DFT results

The C-C pair ($\mathrm{C_{B}}$–$\mathrm{C_{N}}$) in c-BN (charge +1, spin 1/2, about Cs symmetry, nucleus: B with 3 N at 1.55 to 1.59 Å and 1 C at 1.60 Å, 1.6 Å from the atom with the most spin, mean of 2 alike) was studied in HSE06 (remark: in a test radical the isotropic part was over 25% off the all-electron value), where its isotropic ¹¹B hyperfine coupling a equals -7.65 MHz and its axial ¹¹B hyperfine coupling b (A∥ = a + 2b) equals 2.92 MHz.